When an isolated slab with 6 metal-atom layers built from bulk ferroelectric Pca21 HfO2 in the (001) orientation (polar axis along c, under +1.5% biaxial strain, clean surfaces labeled by the as-cut polarization) is calculated with r2SCAN+rVV10 (remark: not checked against measurements; the film left that phase as it relaxed, and what it became depends on the search), the excess stress per surface in the direction of the 5.09 Å cell edge (positive values tensile) is -0.45 N/m, the excess stress per surface transverse to the 5.09 Å cell edge (positive values tensile) is 3.64 N/m and the magnitude of the excess stress σxy per face (x along the 5.09 Å cell edge) is 5.66 N/m.